Simulation summary

Within PBE, the (111) surface plane of delta′-LiAl3 (film 7.0 angstroms in thickness) is found to have an E_vac − EF of 3.99 eV.

The (010) surface of Li2Ga (Cmcm) (18.7 Å film) was studied in SCAN, where its E_vac − EF equals 3.72 eV.

Within PBEsol, the (111) surface plane of Fe (iron) (Fm-3m, no. 225) (film 9.8 angstroms in thickness) (remark: doubtful) is found to have an E_vac − EF of 5.32 eV. In the lab, Fe (bcc, Im-3m) shows a work function of 4.81 eV (single crystal, (111) face, photoemission).

Within PBE, the (11-20) surface of CoCuSbAs (P3m1) (7.6 Å film) is found to have an E_vac − EF of 4.42 eV.

The (010) surface of TiPtSi2 (Pmn21) (10.9 Å film) was studied in PBE+rVV10L, where its E_vac − EF equals 4.19 eV.

The (101) surface plane of intermetallic Cu2Al3 (I4/mmm, no. 139) (film 10.9 angstroms in thickness) was studied in LDA, where its E_vac − EF equals 4.47 eV.

Within PBE, a (010)-cut slab of iron nickel boride FeNiB2 (film thickness ~7 Å, plane indexed on the ordered lattice) is found to have an E_vac − EF of 4.47 eV.

The (001) surface plane of hafnium tantalum carbide HfTa2C3 (Immm, no. 71) (film 19.2 angstroms in thickness) was studied in r²SCAN, where its E_vac − EF equals 4.17 eV.

The (100) surface plane of tantalum niobium nitride TaNbN (P4/nmm, no. 129) (film 7.9 angstroms in thickness) was studied in PBE, where its E_vac − EF equals 3.63 eV.

The (11-20) surface of HfMoC (P3m1) (4.7 Å film) was studied in PBE, where its E_vac − EF equals 3.41 eV.

Within optB86b-vdW, a (110) film of YAuPb (about 10 Å thick, with Cd for the outermost Au) is found to have an E_vac − EF of 4.32 eV.

The (0001) surface plane of omega-zirconium (film 5.2 angstroms in thickness) was studied in AM05, where its E_vac − EF equals 2.86 eV. Experimentally, Zr (P63/mmc) has a work function of 3.93 eV (mean of literature values).

Within PBE, the (001) surface of W2Mo3 (C2/m) (8.1 Å film) is found to have an E_vac − EF of 4.07 eV.

The (001) surface plane of fcc cobalt (film 8.8 angstroms in thickness) was studied in PBE, where its E_vac − EF equals 4.59 eV. Measurements on Co (fcc, Fm-3m) find a work function of 5 eV.

Within PBE, the (100) surface plane of titanium vanadium oxide TiVO4 (Cmmm, no. 65) (film 13.0 angstroms in thickness) (remark: doubtful) is found to have an E_vac − EF of 5.66 eV.

Within r²SCAN, a two-dimensional crystal of ZrTe2 (zirconium ditelluride) (P-3m1, no. 164) (layer count 2) is found to have an E_vac − EF of 5.00 eV.